Computed values

Compound; Symmetry; Functional; Calculated band gap [eV]; expt.
tetragonal HfO₂; -; HSE06; 6.4; HfO2 (phase not stated): band gap 5.93 eV
BiCuPtS3; P212121; HSE06; 1.3; -
Al₃AgAs₂Te₂; P4̄m2; evGW0; 2.0; -
InScTe₃; Cmc2₁; r2SCAN+rVV10; 0.8; -
SrTeO₃; P2₁/c; HSE06; 5.0; -
OsInBa₂O₆; Fm3̄m; r2SCAN; 1.2; -
PtTa; Pmma; r2SCAN; 0.0; PtTa (phase not stated): band gap 0 eV (a metal, no gap)
Cu₂AgSbTe₄; I4̄; HSEsol; 0.0; -
PdNaF₃; Pnma; HSE06; 3.9; -
CdCuAgGeSe₄; I4̄; HSE06; 0.8; -
Sr₄SbI₅; C2/m; HSE06; 2.2; -
Mn₃Sr₄O₁₀; Cmce; r2SCAN+U; 2.6; -